{"formula": "Mg2Si", "sg": "Fm-3m", "xc": "PBEsol", "cell length a [Å]": 6.326, "observed": "a = 6.34 Å (300 K)"}
{"formula": "Fe₃Pt", "case": "(111) film, ~11 Å thick", "xc": "PBEsol", "cell length a [Å]": 5.185, "average distance from each atom to its closest neighbor [Å]": 2.577, "thickness between the outermost atoms [Å]": 8.509}
{"formula": "4H-elemental silver", "sg": "P6₃/mmc", "case": "Pt at a substitutional site (Pt_Ag) (site 1 of 2), with 25% platinum", "xc": "PBE", "cell length a [Å]": 2.858, "lattice constant c [Å]": 9.612, "mean distance between the dopant and its 12 nearest neighbours [Å]": 2.875, "volumetric strain based on volume per atom [%]": -4.727}
{"formula": "HfZr2SiO8", "sg": "I-4", "xc": "PBE", "cell length a [Å]": 4.983, "lattice constant c [Å]": 10.52}
{"formula": "indium gallium zinc oxide", "sg": "R3m", "case": "Cd dopant on a Ga site (Cd_Ga), 1 of 4 replaced", "xc": "PBEsol", "cell length a [Å]": 3.358, "lattice constant c [Å]": 25.80, "mean distance between the dopant and its 5 nearest neighbours [Å]": 2.129, "volumetric strain based on volume per atom [%]": 2.816}
{"formula": "CdZn₃S₂Te₂", "sg": "Cmm2", "case": "-2% biaxial strain in the (010) plane, {100} in the parent tetragonal cell", "xc": "PBEsol", "cell length a [Å]": 8.053, "unit cell dimension b [Å]": 8.448, "lattice constant c [Å]": 5.683}
{"formula": "HgZnSeTe", "sg": "P3m1", "xc": "PBE", "cell length a [Å]": 4.390, "lattice constant c [Å]": 7.192, "calculated density [g/cm3]": 6.535, "average distance from each atom to its closest neighbor [Å]": 2.591, "average bond length from Te to its 4 closest atoms [Å]": 2.726}
{"formula": "Ga3V3N8", "sg": "Pm", "xc": "PBEsol", "cell length a [Å]": 7.708, "unit cell dimension b [Å]": 3.185, "lattice constant c [Å]": 7.960}